First-principles data

When ordered ZnS<sub>0.6</sub>Te<sub>0.1</sub>Se<sub>0.3</sub> [P1] is calculated with PBEsol, the volume is 20.9 Å³ per atom.
We ran MACE-MPA-0 (machine-learned potential) on D03 Ti<sub>3</sub>Nb (remark: doubtful: the cell and its end members may not have kept one structure) and found that its energy of mixing from Nb and Ti in the Im-3m structure is -11.54 meV/atom.
When the (100) surface of CaZnBiF [P4/nmm] (4.2 Å film) is calculated with PBEsol, the ionization potential is 3.06 eV.
We ran HSE06 on B<sub>C</sub> (next to 2 Si and 2 Sn) in ordered Sn<sub>0.25</sub>Si<sub>0.75</sub>C [Amm2] (1 in 16) and found that its net spin moment of the cell is 0.997 μB and its largest spin moment on one atom is 0.212 μB.
We ran r2SCAN on the B1 TaC (001) surface (6.7 Å film) and found that its surface energy is 1.63 J/m². In experiments on TaC (phase not stated), the mean surface energy is 1.29 J/m² (1373 K).
We ran PBE+D3 on a sheet of Cu3Bi2 [P-3m1] (1 layer) (remark: doubtful) and found that its density of states within about 0.2 eV of the Fermi level is 0.345 states/eV per atom.
We ran revPBE on the hcp Ag (10-10) surface [P6<sub>3</sub>/mmc] (7.4 Å film) and found that its work function is 4.22 eV. Experimentally, Ag (Fm-3m) has a work function of 4.52 eV.
We ran PBEsol on a neutral Ga vacancy (site 3 of 4) in In2Ga4AsSb5 [Pm] (24-atom cell) and found that its density of states within about 0.4 eV of the Fermi level is 0.204 states/eV per atom.
When the B8 MgTe (10-10) surface (7.2 Å film) is calculated with LDA, the ionization potential is 6.06 eV.
When the rock salt TiN (001) surface [Fm-3m] (18.9 Å film) is calculated with PBEsol, the surface energy is 1.51 J/m².
We ran PBE on neutral V<sub>Cd</sub> (site 2 of 3) in ordered Mg<sub>0.2</sub>Cd<sub>0.6</sub>Hg<sub>0.2</sub>Te [Imm2] (30-atom cell) (remark: doubtful: the moment doesn't fit the electron count, so bands are partly filled on this k-mesh) and found that its net spin moment of the cell is 1.153 μB and its largest spin moment on one atom is 0.101 μB.
We ran PBEsol on ordered Ga<sub>0.25</sub>Al<sub>0.75</sub>As [Cc] and found that its volume is 22.9 Å³ per atom.
We ran PBE on ordered Ba<sub>0.5</sub>Sr<sub>0.5</sub>Pb<sub>3</sub> [Fm-3m] and found that its density of states within about 0.4 eV of the Fermi level is 0.462 states/eV per atom, its shear modulus (Hill average) is 20.12 GPa, its Young's modulus (Hill average) is 50.60 GPa, its Poisson's ratio (Hill average) is 0.257, its longitudinal speed of sound in a polycrystal is 2.583 km/s and its transverse speed of sound in a polycrystal is 1.477 km/s.
We ran PBE on ScTi<sub>3</sub>N<sub>4</sub> [R-3m] and found that its bulk modulus is 256 GPa.
When Al<sub>Mn</sub> in SrMnSbF [P4/nmm] (1 in 8) is calculated with PBEsol (remark: doubtful: the moment doesn't fit the electron count, so bands are partly filled on this k-mesh), the net spin moment of the cell is 4.219 μB and the largest spin moment on one atom is 3.554 μB.
We ran r2SCAN on neutral Li<sub>Sb</sub> in LiPd<sub>2</sub>Sb [Fm-3m] (32-atom cell, from the pure elements) (remark: doubtful: it includes the strain energy of another functional's geometry) and found that its defect formation energy is 0.82 eV.
When Al<sub>Sn</sub> (site 2 of 2) in ZrSn<sub>2</sub>SSe<sub>5</sub> [P3m1] (1 in 8) is calculated with LDA, the calculated gap between filled and empty levels is 0.000 eV.
When Ge<sub>7</sub>C [P-43m] is calculated with WC (remark: doubtful: it includes the strain energy of another functional's geometry), the energy of formation is 0.31 eV per atom.
We ran PBEsol on MgPbS<sub>2</sub> [Pmmn] and found that its calculated smallest direct gap is 1.437 eV.
When TiBiRu2O6 [R3] is calculated with PW91, the net moment is 0.10 μB per atom.
When a neutral O vacancy (next to 2 Hf) in HfZrO4 [P-4m2] (24-atom cell, from the pure elements) is calculated with AM05 (remark: doubtful: it includes the strain energy of another functional's geometry), the defect formation energy is 6.14 eV.
When the ordered Ga<sub>0.5</sub>Al<sub>0.5</sub>BN<sub>2</sub> (010) surface [Cm] (4.2 Å film) is calculated with HSE06@PBE (remark: doubtful: differences from other cells or methods may come from unequal k-meshes, smearings or other settings), the electron affinity is 3.57 eV.
We ran PBE on the ordered Cd<sub>0.2</sub>Zn<sub>0.8</sub>S<sub>0.8</sub>Te<sub>0.2</sub> (11-20) surface [R3m] (6.0 Å film) and found that its electron affinity is 3.77 eV.
When HfTi<sub>2</sub>N<sub>3</sub> [P-3m1] is calculated with PBE, the energy of formation is -1.71 eV per atom.
When a sheet of HfSnS2Se2 [P2/m] (2 layers) is calculated with PBE+D3(BJ), the cleavage energy is 0.37 J/m².
We ran r2SCAN on neutral V<sub>Si</sub> (site 1 of 3) in HfSiC<sub>2</sub> [P3m1] (36-atom cell) and found that its mean outward shift of the defect site's first shell of neighbours is 0.378 Å and its largest shift of a host atom is 0.457 Å.
We ran PBE on neutral B<sub>i</sub> in HfZrCN [P4/mmm] (32-atom cell, from the pure elements) (remark: doubtful: it includes the strain energy of another functional's geometry) and found that its defect formation energy is 4.73 eV.
When Te<sub>I</sub> in rock salt NaI (6.25% Te) is calculated with WC, the net spin moment of the cell is 1 μB and the largest spin moment on one atom is 0.678 μB.
We ran LDA on S substituting for N in HfNbCN [P3m1] (1 in 9) and found that its density of states within about 0.4 eV of the Fermi level is 0.230 states/eV per atom.
When the Pt<sub>2</sub>AgCu<sub>3</sub> (010) surface [Amm2] (7.4 Å film) is calculated with r2SCAN (remark: doubtful), the density of states within about 0.2 eV of the Fermi level is 0.348 states/eV per atom.
We ran PBE on the orthorhombic PtSi (001) surface [Pnma] (11.9 Å film) (remark: doubtful: it includes the strain energy of another functional's geometry) and found that its surface energy is 1.43 J/m².
We ran PBE0 on the ordered Cd<sub>0.5</sub>Zn<sub>0.5</sub>Se<sub>0.25</sub>Te<sub>0.75</sub> (11-20) surface [R3m] (11.1 Å film) and found that its electron affinity is 3.46 eV.